When oxygen vacancy in amorphous Ga–Sn–Zn–O (Ga:Sn:Zn = 1:2:4) is calculated with HISS (remark: a learned potential made the glass; leaves out levels buried in the valence band; some of its traps are shallow in r2SCAN, and may ionise in a larger cell), the standard deviation over sites of the filled Kohn-Sham defect level (charge 0) is 0.44 eV.

We ran r2SCAN on a-In-Sn-O (In:Sn = 1:1) containing an H_i defect (remark: a learned potential made the glass; not checked against measurements; leaves out levels buried in the valence band; some of its traps are shallow in r2SCAN, and may ionise in a larger cell) and found that its standard deviation over sites of the filled Kohn-Sham defect level (charge -1, as a hydroxyl beside two trapped electrons) is 0.24 eV.